alpha-quartz silicon dioxide | MACE-MPA-0 (machine-learned potential) | ΔE (vs. P6422 phase): -3.31 meV atom⁻¹